First-principles data

A (101) thin film of Ta4PtNi (with a thickness of about 8 Å) was studied in DFT-HSE06, where its theoretical band gap equals 0.00 eV.

Within DFT-HSE06, MnAu6Ag2 in C2/m is found to have a density of states within about 0.4 eV of the Fermi level of 0.237 states/eV per atom, a spin polarisation near the Fermi level of 0.02 % and a largest spin moment on one atom of 4.596 μB.